1. orthorhombic Mo3PtB4 in Pmmm, No. 47, uniaxially strained by +1.5% along [100]: r2SCAN longest distance from Pt to its first shell of neighbours 2.344 Å, mean transverse strain -0.534 %
2. PtNi3Ge4 in Pm, +3% uniaxial strain along [010]: r2SCAN longest distance from Pt to its first shell of neighbours 2.920 Å, mean transverse strain -1.068 %
3. monoclinic Pt2Sn3 in P2_1/m, No. 11, (010)-plane biaxial strain: -1.5%: r2SCAN longest distance from Pt to its first shell of neighbours 3.388 Å, strain normal to the (010) plane 2.229 %
4. orthorhombic Hf2Pt3Cu3 in Pmmm, No. 47, P = 6 GPa: r2SCAN longest distance from Pt to its first shell of neighbours 2.793 Å, change in volume -2.860 %
5. orthorhombic Ta2RuPt in Cmmm, No. 65, uniaxially strained by -0.8% along [001]: r2SCAN longest distance from Pt to its first shell of neighbours 2.914 Å, mean transverse strain 0.291 %
6. CrPt4 in P-1, -3.6% biaxial strain in the (100) plane: PBEsol longest distance from Pt to its first shell of neighbours 2.862 Å, strain normal to the (100) plane 4.176 %
7. monoclinic Co4PtNi3 in C2/m, No. 12, (100)-plane biaxial strain: -2.25%: PBEsol longest distance from Pt to its first shell of neighbours 2.572 Å, strain normal to the (100) plane 1.412 %
8. orthorhombic PtPdHgIn in Pmmm, No. 47, P = 4 GPa: r2SCAN longest distance from Pt to its first shell of neighbours 3.017 Å, change in volume -2.506 %